Simulation summary

When orthorhombic Sr2Ge is calculated with r²SCAN + SOC (remark: The undoped crystal's own electrons and holes change the coefficient by 10 μV/K or more up to 10¹⁸ per cm³ at 600 K and up to 10¹⁹ at 900 K, and the second set's often at heavier doping and lower temperature too. Those values, of which some even have their sign reversed, hang on the gap, and on giving electrons and holes the same relaxation time. r2SCAN usually makes a gap too narrow. HSE06 gives these bands a gap of 0.82 eV), the thermopower S (undoped, T = 600 K) is -295 uV/K and the thermopower S (undoped, T = 900 K) is -266 uV/K.
When BiSr4SbO (I4mm) is calculated with HSE06 + SOC, the intrinsic Seebeck coefficient along the a axis at 600 K is -112 uV/K, the intrinsic Seebeck coefficient along the a axis at 900 K is -102 uV/K, the thermoelectric power of the undoped crystal parallel to the c axis at 600 K is -447 uV/K and the thermoelectric power of the undoped crystal parallel to the c axis at 900 K is -255 uV/K.
When ordered Ga0.5Al0.5Sb (I-42d) is calculated with r²SCAN + SOC (remark: The undoped crystal's own electrons and holes change the coefficient by 10 μV/K or more up to 10¹⁸ per cm³ at 900 K, and the second set's often at heavier doping and lower temperature too. Those values hang on the gap, and on giving electrons and holes the same relaxation time. r2SCAN usually makes a gap too narrow. HSE06 gives these bands a gap of 1.23 eV), the intrinsic Seebeck coefficient along the a axis at 600 K is -287 uV/K, the intrinsic Seebeck coefficient along the a axis at 900 K is -204 uV/K, the thermoelectric power of the undoped crystal parallel to the c axis at 600 K is -226 uV/K and the thermoelectric power of the undoped crystal parallel to the c axis at 900 K is -150 uV/K.
We ran r²SCAN + SOC on HfIn3Y3Se8 (R-3m) (remark: The undoped crystal's own electrons and holes change the coefficient by 10 μV/K or more up to 10¹⁸ per cm³ at 600 K and up to 10¹⁹ at 900 K, and the second set's often at heavier doping and lower temperature too. Those values hang on the gap, and on giving electrons and holes the same relaxation time. r2SCAN usually makes a gap too narrow. HSE06 gives these bands a gap of 0.60 eV) and found that its thermopower S (undoped, T = 300 K) is 230 uV/K, its thermopower S (undoped, T = 600 K) is 135 uV/K and its thermopower S (undoped, T = 900 K) is 108 uV/K.
When PtAsP (P213) is calculated with r²SCAN + SOC (remark: The undoped crystal's own electrons and holes change the coefficient by 10 μV/K or more up to 10¹⁸ per cm³ at 900 K, and the second set's often at heavier doping and lower temperature too. Those values hang on the gap, and on giving electrons and holes the same relaxation time. r2SCAN usually makes a gap too narrow. HSE06 gives these bands a gap of 1.10 eV), the thermopower S (undoped, T = 600 K) is 83 uV/K and the thermopower S (undoped, T = 900 K) is 136 uV/K.
When IrP2 (P21/c) is calculated with HSE06 + SOC, the Seebeck coefficient S of the undoped material in its most conductive direction at 600 K is 693 uV/K, the Seebeck coefficient S of the undoped material in its most conductive direction at 900 K is 449 uV/K, the intrinsic thermopower along the second most conductive direction at 600 K is 676 uV/K, the intrinsic thermopower along the second most conductive direction at 900 K is 494 uV/K, the 600 K undoped thermopower along the axis of third-highest σ is -368 uV/K and the 900 K undoped thermopower along the axis of third-highest σ is -60 uV/K.
We ran r²SCAN + SOC on Cu2Y2O2TeSe (P4mm) and found that its intrinsic Seebeck coefficient along the a axis at 900 K is -48 uV/K and its thermoelectric power of the undoped crystal parallel to the c axis at 900 K is -820 uV/K.
We ran r²SCAN + SOC on Cd2Si2As3P (C2) and found that its Seebeck coefficient S of the undoped material in its most conductive direction at 900 K is -240 uV/K, its intrinsic thermopower along the second most conductive direction at 900 K is -357 uV/K and its 900 K undoped thermopower along the axis of third-highest σ is -287 uV/K.